La3Au2Cu4 (C2/m), neutral Au vacancy, 27-atom cell by r2SCAN → mean outward shift of the defect site's first shell of neighbours -0.042 Å, largest shift of a host atom 0.067 Å